Computed values

DFT-PBEsol run on lutetium oxysulphide (Lu2O2S) (space group P-3m1, No. 164) finished: formation energy from the elements = -3.22 eV atom⁻¹
LAK run on AlIn3N3P (space group P3m1, No. 156) (remark: doubtful: it includes the strain energy of another functional's geometry) finished: formation energy from the elements = -0.36 eV atom⁻¹
MACE-MPA-0 (machine-learned potential) run on AlAuOSe (space group Cmme, No. 67) finished: formation energy from the elements = -1.01 eV atom⁻¹
DFT (LDA) run on Br6CaMn (space group C2, No. 5) (remark: doubtful: it includes the strain energy of another functional's geometry) finished: formation energy from the elements = -1.49 eV atom⁻¹
DFT-PBEsol run on CNTa2V2 (space group P-3m1, No. 164) finished: formation energy from the elements = -0.80 eV atom⁻¹
DFT-r2SCAN run on In2SSe2 (space group I41md, No. 109) finished: formation energy from the elements = -0.67 eV atom⁻¹
optPBE-vdW run on AsMg2Rb2Sb (space group P4mm, No. 99) finished: formation energy from the elements = -0.68 eV atom⁻¹
DFT-r2SCAN run on ZrAu5P (space group P4/mmm) finished: formation energy from the elements = -0.10 eV atom⁻¹
PET-MAD-S 1.6 (machine-learned potential) run on Cs2Ag2ZnHgSe4 (space group C222) finished: formation energy from the elements = -0.74 eV atom⁻¹
r2SCAN+rVV10 run on C3GeSi (space group R-3m, No. 166) finished: formation energy from the elements = 0.40 eV atom⁻¹
PET-MAD-S 1.6 (machine-learned potential) run on GeK2MgSe4 (space group I-42m, No. 121) finished: formation energy from the elements = -1.15 eV atom⁻¹
PET-MAD-S 1.6 (machine-learned potential) run on Ta3WN4 (space group P-6m2) finished: formation energy from the elements = -1.04 eV atom⁻¹
rVV10 run on Mo2S3Te3Zr (space group P3m1, No. 156) finished: formation energy from the elements = -0.59 eV atom⁻¹
MACE-MPA-0 (machine-learned potential) run on Gd2MnCo2 (space group Immm) (remark: not the ground state) finished: formation energy from the elements = -0.14 eV atom⁻¹
DFT-HSE06 run on HgZn3SSe3 (space group Cm) finished: formation energy from the elements = -0.73 eV atom⁻¹
DFT-r2SCAN run on GaAl2B2As5 (space group R3m) finished: formation energy from the elements = -0.16 eV atom⁻¹
RPA@PBEsol run on RuTa2W (space group Fm-3m, No. 225) (remark: doubtful: it includes the strain energy of another functional's geometry) finished: formation energy from the elements = -0.31 eV atom⁻¹
PET-OMat-S (machine-learned potential) run on MgNb2Si2 (space group P4/mbm) finished: formation energy from the elements = -0.44 eV atom⁻¹
DFT-HSE06 run on TaW2CN2 (space group Cm) finished: formation energy from the elements = -0.55 eV atom⁻¹
DFT-r2SCAN run on Cu2HfSe3 (space group C2/m, No. 12) finished: formation energy from the elements = -0.86 eV atom⁻¹
SevenNet-l3i5 (machine-learned potential) run on Ca3AgSn2 (space group P4/mmm) finished: formation energy from the elements = -0.54 eV atom⁻¹
DFT (LDA) run on C2HfMo3N2 (space group P3m1, No. 156) (remark: doubtful: it includes the strain energy of another functional's geometry) finished: formation energy from the elements = -0.57 eV atom⁻¹
PET-OMat-S (machine-learned potential) run on In2LuN6Sc3 (space group P3m1, No. 156) finished: formation energy from the elements = -1.21 eV atom⁻¹
optB86b-vdW run on CrPbRu2 (space group R-3m, No. 166) (remark: doubtful: it includes the strain energy of another functional's geometry) finished: formation energy from the elements = 0.35 eV atom⁻¹
DFT-r2SCAN run on YPt3P (space group P4mm) finished: formation energy from the elements = -1.12 eV atom⁻¹
PET-OMat-S (machine-learned potential) run on AuIr2La2 (space group Immm, No. 71) finished: formation energy from the elements = -0.72 eV atom⁻¹
PET-OMat-S (machine-learned potential) run on Al3As2GaP2 (space group Pmm2, No. 25) finished: formation energy from the elements = -0.50 eV atom⁻¹
PET-OMat-S (machine-learned potential) run on AlAsGa2P2 (space group Imm2, No. 44) finished: formation energy from the elements = -0.45 eV atom⁻¹
DFT-HSE06 run on MoTi4 (space group I4/m, No. 87) (remark: doubtful: it includes the strain energy of another functional's geometry) finished: formation energy from the elements = 0.00 eV atom⁻¹
DFT-PBEsol run on Au2BaS3SeSi (space group P1, No. 1) finished: formation energy from the elements = -0.84 eV atom⁻¹
DFT-HSE06 run on Ir3Ni2 (space group C2/m) finished: formation energy from the elements = 0.07 eV atom⁻¹
DFT-PBEsol run on Cd2CsGaSe4 (space group I-42m, No. 121) finished: formation energy from the elements = -0.65 eV atom⁻¹